Calculated properties

Calculations on Si at infinite dilution in half-Heusler NiZnSb with r²SCAN (remark: it replaces Zn) yield a dissolution energy at saturation of 0.56 eV and a solute relaxation volume of -1.3 Å³ per solute atom.
With r2SCAN+rVV10, we obtain for the (01-111) surface of rhombohedral Sb2Te3 (space group R-3m) (ending in Te (out of SbTe) over Sb (out of SbTe) and Te, from the bulk band edges) an electron affinity of 4.26 eV.
Calculations on BaP2 (10-1) (space group P2_1/c, #14) (outermost layer Ba, subsurface Ba and P, from the bulk band edges) with r2SCAN+rVV10 yield an electron affinity of 2.40 eV.
With HSE, we obtain for Ga vacancy in InGaS3 (space group Cmc21) a (+/3+) defect level above the top of the valence band of 0.81 eV, a (+/3+) defect level below the bottom of the conduction band of 1.96 eV, a (-/+) defect level above the top of the valence band of 1.71 eV, a (-/+) defect level below the bottom of the conduction band of 1.06 eV, a (3-/-) defect level above the top of the valence band of 1.90 eV and a (3-/-) defect level below the bottom of the conduction band of 0.87 eV.
Calculations on a Mo-for-As substitution in SrAgAsO4 (space group Cmcm, #63) with r2SCAN with HSE06 band edges (remark: further charges may be stable) yield a (0/+) defect level above the top of the valence band of 2.60 eV and a (0/+) defect level below the bottom of the conduction band of 0.52 eV.
Calculations on Bi2Se3 (40-1) (space group C2/m, #12) (outermost layer Se, subsurface Bi, Se, Bi and Se, from the bulk band edges) with HSE yield an electron affinity of 4.49 eV.
Calculations on cubic perovskite CsHgF3 with r²SCAN yield an enthalpy of formation of -2.20 eV atom⁻¹.
With HSE, we obtain for the Si–Sr complex (Si_Hf–Sr_Hf) in ferroelectric orthorhombic HfO2 (remark: the host may rearrange around Si_Hf–Sr_Hf(0)) a binding energy Eb (energy cost of separating the pair) for Si_Hf⁰ + Sr_Hf⁰ -> (Si_Hf-Sr_Hf)⁰ of 1.75 eV.